Computed values

Formula  Symmetry  System  Functional  Volume per atom [Å³/atom]
Ti$_{6}$Al$_{3}$C$_{2}$N  Cm  (010) plane strained biaxially by +2.4%  DFT-HSE06  14.0
B4 magnesium selenide  -  under uniaxial strain of +0.75% in the [1-100] direction  ωB97X  26.5
MgPbTi2O6  Pmm2  -  DFT-HSE06  13.0
NaLiBeS$_{2}$  Ima2  -  DFT-PBEsol  16.4